Computed values

HSE06 hybrid DFT gives fluorite-type lead difluoride an assured conduction-band density of states effective mass at the HSE06 level of 2.15 m_e, a smallest HSE06 direct gap between the first and second conduction bands near the band edge (up to 5 eV) of 3.19 eV and a larger of the electron and hole density-of-states effective masses (HSE06) of 14.82 m_e.
HSE06 hybrid DFT gives ordered In₀.₂₅Ga₀.₇₅O₂H (Pm) an assured conduction-band density of states effective mass at the HSE06 level of 0.31 m_e and a smallest HSE06 direct gap between the first and second conduction bands near the band edge (up to 5 eV) of 2.28 eV.